When the N_{O}–P_{Si} center in hafnon (HfSiO4) (charge -2, atom: P with 1 N at 1.56 Å, 2 O at 1.63 Å and 1 Si at 2.29 Å, part of the defect) is calculated with HSE06 ΔSCF on r²SCAN geometries (remark: such values missed their lab check, which had only other elements), the P 2p XPS chemical shift vs. P on the Si site (q = +1) is -4.22 eV.
When P on Si's site next to a vacancy of Zr in ZrSiO4 (I41/amd) (charge -1, atom: P with 4 O at 1.50 to 1.57 Å, part of the defect) is calculated with PBEsol ΔSCF on r²SCAN geometries (remark: such values missed their lab check, which had only other elements), the P 2p XPS chemical shift vs. P on the Si site (q = +1) is -1.06 eV.
We ran HSE06 ΔSCF on r²SCAN geometries on the Mg_{In}–S_{P} center in zinc-blende InP (charge 0, atom: P with 1 Mg at 2.50 Å and 3 In at 2.53 to 2.55 Å, 2.5 Å from the defect) (remark: such values missed their lab check, which had only other elements; one k-point can split like atoms by about 0.3 eV) and found that its P 2p core-level binding energy shift from the defect-free crystal is -0.37 eV.